r2SCAN with HSE06 band edges gives a substitutional Be impurity at the B site (BeB) in CsNa8B21O36 [I-4] (Wyck. 2c, x/a = 0, y/b = 0.5, z/c = 0.25) (remark: further charges may be stable) a ZPL position for electron capture by a center of charge 0 of 4.44 eV, a Franck–Condon shift for electron capture at charge 0 of 1.53 eV, a mean phonon energy of the q → q − 1 electron-capture transition with q = 0 of 116 meV, a classical barrier for nonradiative electron capture in the 0 charge state of 1.39 eV, an Eem (radiative e⁻ capture, initial charge 0) of 2.91 eV and a luminescence band width at 300 K for capture of an electron by the defect with charge 0 of 1.00 eV.
r2SCAN gives the complex formed by a substitutional Al impurity at the Sn site and an O monovacancy (AlSn–VO) in tetragonal rutile stannic oxide an E(d = 3.61 Å) − E(nearest pair) for q = +1 (lowest found) of 0.72 eV, an E(d = 3.81 Å) − E(nearest pair) for q = +1 (lowest found) of 0.91 eV, an E(d = 4.26 Å) − E(nearest pair) for q = +1 (lowest found) of 0.79 eV, an E(d = 4.67 Å) − E(nearest pair) for q = +1 (lowest found) of 0.75 eV and an E(d = 4.83 Å) − E(nearest pair) for q = +1 (lowest found) of 0.80 eV.
r2SCAN on a learned potential's paths predicts that Cu diffusion via vacancies in barium copper scandium sulfide (BaCuScS3) [Cmcm] (ion charge: 1, path: the easiest) has a migration barrier of 2.05 eV.
PBE0 predicts that a substitutional F impurity at the O site (FO) in low quartz (silicon dioxide) has an ε(1+/1-) − Ev of 5.58 eV.